First-principles data

Formula  System  Functional  Remark  Isotropic ¹⁴N hyperfine coupling a [MHz]  Axial ¹⁴N hyperfine coupling b (A∥ = a + 2b) [MHz]  Quadrupole coupling eQVzz/h of ¹⁴N [MHz]  Field-gradient asymmetry η  Net spin on the atom (in its Voronoi cell) [electrons]  Net s spin on the atom (in its PAW sphere) [electrons]
AlN  pair made of a substitutional scandium impurity at the aluminum site and hydrogen in an interstitial position, charge 0, spin 1/2, about Cs symmetry, nucleus: N with 3 Al at 1.86 to 1.87 Å and 1 Sc at 2.05 Å, 2.44 Å from the atom with the most spin, mean of 2 alike  HSE06  this charge is never the stable one  3.96  2.28  -0.94  0.05  0.038  0.002